First-principles data

tetragonal KBiTi₂O₆ (I4̄2m) by PBE -> heat of formation -2.3 eV/atom
trigonal YScInN₃ (P3m1) by PET-OMAD-S (machine-learned potential) -> cell volume per atom 13 Å³ per atom